Computed values

At the LAK on r2SCAN geometries level, an O atom (bonded to 2 In, 1 Ga and 1 Zn; 3.22 Å from the defect) at an O vacancy with one H 2.4 Å away (charge -1; as H on metal; the missing O was bonded to 3 In and 1 Ga; the metals nearest to the vacant site are Ga at 1.4 Å, In at 1.9 Å, In at 2.1 Å, In at 2.5 Å and Ga at 3.4 Å) in amorphous InGaZnO4 (remark: such values missed their lab check; a learned potential made the glass; it may ionize in a larger cell; metals trap two of the electrons, and in HSE06 such forms are almost never as stable as charge +1) shows an oxygen-17 quadrupolar coupling C_Q of 2.08 MHz.